Cu_Mg in ordered Mg0.5Zn0.5Se (space group #115) (atomically ordered alloy) was studied in HSE06 (remark: a charge may not be stable; this method missed its lab check), where its maximum stable charge state equals 1 e.
a single Na atom adsorbed on the bare (-111) surface of monoclinic ZrO2 was studied in HSE06+D3(BJ)//r2SCAN+rVV10 (remark: the same calculation in r2SCAN+rVV10 missed its lab check on metal adatoms), where its energy change on adsorbing an isolated atom on the surface (negative if bound) equals -0.974 eV.
an O vacancy with 2 N in place of 2 O beside it near the interface of amorphous HfO2 on amorphous SiO2 (0.3 Å into the amorphous HfO2 from interface 1) was studied in r2SCAN (remark: one site in one model; a metastable level in HSE06; involves a charge at which two N have bonded as N2 or its anion; a nearby site is lower; a lower state of another sort isn't counted; includes a wider rearrangement of the stack; its depth differs with its charge; the same calculation in HSE06 missed its lab check), where its trap energy ET − EV for the +3/+2 transition, with respect to the a-HfO2 valence band equals 0.62 eV.
A surface Ti atom (bonded to 4 O, and to 2 F of the adsorbate; 1.2 Å below the adsorbate-free surface's top heavy atom; Ti-O 1.78 to 2.08 Å, Ti-adsorbate F 1.98 to 2.06 Å) beside reacted MoF6 (split into F4MoO (with O from the slab, on O and Ti) and 2 × F (on Ti)) on bare rutile TiO2(110) (coverage 0.87 per nm²) was studied in r2SCAN ΔSCF on r2SCAN+rVV10 geometries (remark: its lab check passed, but had no case like this; other products may be lower; less sure for a transition metal in a compound), where its Ti 2p3/2 chemical shift referenced to the substrate's own Ti 2p3/2 line equals -0.03 eV, its initial-state contribution to the substrate-referenced titanium 2p3/2 binding-energy shift equals -0.28 eV and its final-state term of ΔEB(Ti 2p3/2) relative to the substrate peak equals 0.25 eV.
A Zn atom (bonded to 4 O; 3.09 Å from the defect) at an O vacancy (charge +2; the missing O was bonded to 4 Zn; nearest metals Zn at 2.4 Å, Zn at 2.8 Å, Zn at 3.0 Å, Zn at 3.1 Å and Ga at 3.6 Å) in amorphous mixed oxide of indium, gallium and zinc in the atomic proportions 1:3:6 was studied in HSE06 on r2SCAN geometries (remark: such values missed their lab check; a learned potential made the glass; includes a lasting rearrangement of the glass), where its C_Q(⁶⁷Zn) equals 25.6 MHz.
Within PBEsol on r2SCAN geometries, an extra W atom in hydrogenated amorphous silicon carbide (SiC:H) with 42% H (charge +1, Fermi level at mid-gap, mean over cells' lowest sites) (remark: not checked against measurements; the glass is a bond-switching model; an electronic state is unsure) is found to have a heat of solution relative to bulk W of 3.88 eV and a dissolution energy with respect to a free W atom of -5.27 eV.
Within r2SCAN+rVV10//rev-vdW-DF2, SiH3Cl* dissociating into SiH3* and Cl* on Ru/Si-terminated RuSi (CsCl type) (110) precovered with 16.5 Ru per square nanometre (simulation cell of 0.97 nm² in the surface plane) (remark: the same calculation in rev-vdW-DF2 missed its lab check on clean surfaces' barriers; the surface itself rearranges; may include the slab's own magnetism; the program warned about an electronic state; only an estimate, as no saddle converged; a reactant or product has no intact minimum; it binds differently on the clean surface) is found to have a transition-state destabilisation relative to the clean surface, both energies referenced to the gas (positive = less stable) of 0.76 eV.
The (S_C + v_Si) complex in 4H-carborundum (4H polytype, charge +1, spin 3/2, on the hexagonal site of Si and the quasi-cubic site of C, about Cs symmetry, nucleus: Si with 4 C at 1.85 to 1.90 Å, 1.85 Å from the atom with the most spin, mean of 2 alike) was studied in r2SCAN on HSE06 geometries (remark: a state with opposed spins is lower; the ground state is unsure; the isotropic part lacks core polarization), where its isotropic hyperfine constant a(²⁹Si) equals 11.0 MHz and its ²⁹Si anisotropic hyperfine parameter b (with A∥ = a + 2b) equals -0.11 MHz.